freestanding anatase-phase (I41/amd) TiO₂ nanosheet with (001) faces and 6 cation layers, (2×2) cell, 1 NH₃(ads)/57 Å² on each side
functional: r²SCAN on r²SCAN+rVV10 geometries
remark: not checked against measurements; these methods wrongly put other TiO2 phases below rutile
energy relative to bulk rutile (P42/mnm) and isolated NH₃ at 0 K: 216.6 meV per cation
total energy of the uncleaved crystal relative to that of bulk rutile (space group P42/mnm): -42.5 meV per cation